Calculated properties

[r2SCAN, with independent particles] Zr3Sc2N4 (P-3m1): thin-film extinction coefficient (k) at λ = 365 nm = 1.20, film refractive index at 365 nm = 2.46
[rev-vdW-DF2] 1T-titanium diselenide: net magnetic moment μ = 0.00 μ_B/atom
[r²SCAN] Ni3Ti5 (Cmcm) (remark: the magnetic order is undecided): largest atomic magnetic moment = 0.40 Bohr magnetons, magnetization = 0.00 T, abs((N_↑ − N_↓)/(N_↑ + N_↓)) at EF = 0.00 %, lowest energy among non-FM spin configurations, referenced to FM = -3 meV per magnetic atom
[HSE06] Cd3SbCl3 (Pm), carriers: both: valence-band Nv*K* at the HSE06 level = 3.9, assured HSE06 complexity factor for holes = 3.9, HSE06 minimum direct VB1–VB2 splitting near the VBM = 0.85 eV, HSE06 mean effective mass m* of the heavier charge carrier = 0.356 m₀